Computed values

Crystal  Symmetry  System  Theory  Result
SnGeO₄  #65  -1% isotropic strain within the (001) plane  DFT-PBEsol  minimum optical phonon frequency ω_min at the Γ point (imaginary modes negative) 108.8 cm-1
PbSiGe₂  #115  -  DFT-PBE  minimum optical phonon frequency ω_min at the Γ point (imaginary modes negative) 53.60 cm-1
Zr2PtCu  P4/mmm  -  EAM (force field)  minimum optical phonon frequency ω_min at the Γ point (imaginary modes negative) 107.5 cm-1
GeSi₇  #215  -2.25% isotropic strain within the (001) plane  DFT-PBEsol  minimum optical phonon frequency ω_min at the Γ point (imaginary modes negative) 98.97 cm-1
L10 PtZn  -  at 9 GPa  DFT-PBE  minimum optical phonon frequency ω_min at the Γ point (imaginary modes negative) 167.5 cm-1
Ga₂AlN₃  #119  -  MACE-MPA-0 (machine-learned potential)  minimum optical phonon frequency ω_min at the Γ point (imaginary modes negative) 163.9 cm-1
TlInS₂-III  -  -1% isotropic strain within the (112̄0) plane  DFT-PBEsol  minimum optical phonon frequency ω_min at the Γ point (imaginary modes negative) 35.99 cm-1
PbSi₇C₈  #6  -  DFT-r2SCAN  minimum optical phonon frequency ω_min at the Γ point (imaginary modes negative) 95.54 cm-1; ε_∞ (isotropic average) 7.414; directionally averaged long-wavelength refractive index 2.723